First-principles data

initially bare Pt(111), after adsorbing 15.0 Br per nm², 0.80 nm² cell
functional: rev-vdW-DF2//r2SCAN+rVV10
remark: a rebuilt layer, which a real surface needn't reach; r2SCAN+rVV10 missed its lab check on level shifts; r2SCAN+rVV10's magnetism here may be an artefact
Φ: 6.29 eV
change in surface work function compared with the surface before modification: 0.36 eV